DFT results

β-Si₃N₄ (P6₃/m), substitutional Ba on the Si site by DFT-HSE06 -> shortest Ba–N separation, defect charge +1 2.48 angstrom, Δr(Ba) from the lattice site, q = +1 2.27 angstrom, shortest Ba–N separation, defect charge 0 2.44 angstrom, Δr(Ba) from the lattice site, q = 0 2.33 angstrom